Computed values

[HSE12s] Ba3SrAu4 [Im-3m], neutral N interstitial, 32-atom cell: DOS near E_F (about ±0.4 eV) = 0.589 states/eV per atom
[PBEsol] Ba2Ag3PdZn4 [C222]: DOS near E_F (about ±0.4 eV) = 0.456 states/eV per atom, maximum phonon frequency at Γ (simulation cell) = 172.6 cm⁻¹
[BEEF-vdW] ordered TiPtCuIn0.5Al0.5 [P-4m2, No. 115]: DOS near E_F (about ±0.4 eV) = 0.484 states/eV per atom
[vdW-DF3-opt2] TiRu4Ge3 [I4/mmm, No. 139]: DOS near E_F (about ±0.4 eV) = 0.196 states/eV per atom
[HSEsol] Mg4In3Ga2 [C2/m], neutral Mg-on-In antisite (next to 4 In and 8 Mg), 36-atom cell: DOS near E_F (about ±0.4 eV) = 0.331 states/eV per atom
[r²SCAN] Mn4Fe3Ni5 [Cm, No. 8], Pd atom occupying a Ni lattice site (Pd_Ni) (site 5 of 5), site fraction 1/15 (remark: not the ground state): DOS near E_F (about ±0.4 eV) = 0.634 states/eV per atom, degree of spin polarisation around E_F = -53.41 %, total spin magnetic moment of the cell = 81.38 μ_B, largest on-site spin moment = 3.724 μ_B
[vdW-DF2] LaIrAl2 [R3m]: DOS near E_F (about ±0.4 eV) = 0.675 states/eV per atom
[LDA] CoAl3 [P4_2/mnm, No. 136]: DOS near E_F (about ±0.4 eV) = 0.314 states/eV per atom
[HSE06] YCu2Ga2 [P4/nmm, No. 129]: DOS near E_F (about ±0.4 eV) = 0.384 states/eV per atom
[LDA] Mg3GaSn4 [Pmmm, No. 47], Zn atom occupying a Ga lattice site (Zn_Ga), site fraction 1/4 (remark: doubtful): DOS near E_F (about ±0.4 eV) = 0.396 states/eV per atom
[HSE12] Y2FeC4 [Ibam, No. 72], neutral C-site vacancy (V_C) (6-fold site), 28-atom supercell: DOS near E_F (about ±0.4 eV) = 0.171 states/eV per atom
[vdW-DF-C09] Pt5Ni3Si8 [Pm, No. 6], Co atom occupying a Ni lattice site (Co_Ni) (site 1 of 3), site fraction 1/6: DOS near E_F (about ±0.4 eV) = 0.264 states/eV per atom
[PBEsol] FeBiO4 [I4_1md, No. 109], neutral O-site vacancy (V_O) (2-fold site), 36-atom supercell: DOS near E_F (about ±0.4 eV) = 0.263 states/eV per atom, degree of spin polarisation around E_F = -9.36 %, total spin magnetic moment of the cell = 20.39 μ_B, largest on-site spin moment = 3.239 μ_B
[PBEsol] Sr5Pb3F [Fmmm, No. 69], As atom occupying a Pb lattice site (As_Pb) (9-fold site), site fraction 1/12: DOS near E_F (about ±0.4 eV) = 0.528 states/eV per atom
[HSE06] Ba2PtInO6 [Fm-3m, No. 225], N atom occupying an O lattice site (N_O), site fraction 1/24: DOS near E_F (about ±0.4 eV) = 0.435 states/eV per atom
[r²SCAN-L] BaSr4Ca4 [I4/mmm], La substituting for Sr, 1 in 12: DOS near E_F (about ±0.4 eV) = 1.369 states/eV per atom